DFT results

| formula | symmetry | case | method | remark | result |
|---|---|---|---|---|---|
| TaPd2P2 (tantalum palladium phosphide) | P-3m1, trigonal | - | HSEsol | - | density of states within about 0.2 eV of the Fermi level 0.318 states/eV per atom |
| PtRhSi (platinum rhodium silicide) | F-43m, cubic | - | SCAN | - | density of states within about 0.2 eV of the Fermi level 0.292 states/eV per atom; mean Fermi velocity 10.14 10⁵ m/s |
| Nb | R-3m, rhombohedral | - | vdW-DF3-opt1 | - | density of states within about 0.2 eV of the Fermi level 1.483 states/eV per atom; mean Fermi velocity 5.709 10⁵ m/s |
| Y3Hg2Ga intermetallic | P4/mmm, tetragonal | - | r2SCAN | - | density of states within about 0.2 eV of the Fermi level 0.701 states/eV per atom |
| Hf3NbC4 | Pm-3m | on the lattice of Hf3ZrC4 | MS-PBEl | - | density of states within about 0.2 eV of the Fermi level 0.195 states/eV per atom |
| Co2AlGe2 (cobalt aluminum germanide) | P-3m1, trigonal | under biaxial strain of +2% in the (0001) plane | HSE06 | - | density of states within about 0.2 eV of the Fermi level 0.253 states/eV per atom; energy relative to the unstrained cell 7.255 meV/atom; mean in-plane stress, positive in tension 4.501 GPa |
| Fe2Ni intermetallic | Fd-3m, cubic | - | HSE06 | - | density of states within about 0.2 eV of the Fermi level 0.432 states/eV per atom; spin polarisation near the Fermi level -53.69 %; largest spin moment on one atom 3.069 μB |
| Pt2Cu intermetallic | I4/mmm, tetragonal | - | HISS | - | density of states within about 0.2 eV of the Fermi level 0.585 states/eV per atom; mean Fermi velocity 6.408 10⁵ m/s |
| YZn2Ga2 intermetallic | I4/mmm, tetragonal | pressurized to 1.5 GPa | r2SCAN+SOC | - | density of states within about 0.2 eV of the Fermi level 0.232 states/eV per atom |
| SrAgIn intermetallic | C2/m, monoclinic | - | HSE06 | - | density of states within about 0.2 eV of the Fermi level 0.442 states/eV per atom |
| RuPdCuGa | Pmmm | - | LDA | - | density of states within about 0.2 eV of the Fermi level 0.799 states/eV per atom; mean Fermi velocity 2.922 10⁵ m/s |
| Ge3 Sn1 Ta4 | R3m, rhombohedral | - | HSE12 | - | density of states within about 0.2 eV of the Fermi level 0.505 states/eV per atom |
| Pd5Zn2Cu intermetallic | I4/mmm, tetragonal | - | r2SCAN | doubtful | density of states within about 0.2 eV of the Fermi level 0.308 states/eV per atom |
| PtB (platinum boride) | I4/mmm, tetragonal | - | BLYP | - | density of states within about 0.2 eV of the Fermi level 0.124 states/eV per atom |
| SrAlN (strontium aluminum nitride) | P4/nmm, tetragonal | - | PBEsol | - | density of states within about 0.2 eV of the Fermi level 0.193 states/eV per atom; shear modulus (Hill average) 41.87 GPa; Young's modulus (Hill average) 105.2 GPa; elastic constant C11 110.5 GPa; elastic constant C12 49.25 GPa; elastic constant C13 37.79 GPa |
| hexagonal WC | P-6m2, hexagonal | under +2.25% shear between [0001] and [11-20] | LDA | - | density of states within about 0.2 eV of the Fermi level 0.154 states/eV per atom; mean Fermi velocity 5.333 10⁵ m/s |
| NbRh intermetallic | P4/mmm, tetragonal | under +3.6% shear between [100] and [001] | HISS | - | density of states within about 0.2 eV of the Fermi level 0.660 states/eV per atom; mean Fermi velocity 7.365 10⁵ m/s; energy relative to the unstrained cell 7.350 meV/atom; shear stress 4.166 GPa |
| C5 Nb1 Si4 | P3m1, trigonal | - | HSE06 | - | density of states within about 0.2 eV of the Fermi level 0.244 states/eV per atom |
| Mg2AlSi (magnesium aluminum silicide) | Amm2, orthorhombic | - | r2SCAN-L | - | density of states within about 0.2 eV of the Fermi level 0.224 states/eV per atom; mean Fermi velocity 8.166 10⁵ m/s |
| C1 Ge3 Si2 Sn2 | Amm2, orthorhombic | uniaxial ε_[001] = -4.5%, ε⊥ = 0 | SCAN | doubtful: the k-mesh, or the interpolation on it, may be too coarse | density of states within about 0.2 eV of the Fermi level 0.124 states/eV per atom |
| Co2InGe2 (cobalt indium germanide) | P-3m1, trigonal | - | LDA | - | density of states within about 0.2 eV of the Fermi level 0.342 states/eV per atom |
| AgSn2 intermetallic | R-3m, rhombohedral | - | rMS-RPBEl | - | density of states within about 0.2 eV of the Fermi level 0.506 states/eV per atom |
| AgPdGa intermetallic | P-6m2, hexagonal | fixed MgPdGa cell | LDA | - | density of states within about 0.2 eV of the Fermi level 0.353 states/eV per atom; mean Fermi velocity 8.827 10⁵ m/s |
| LuO3 | Cmcm | +1% biaxial strain in the (001) plane | AM05 | - | density of states within about 0.2 eV of the Fermi level 1.117 states/eV per atom |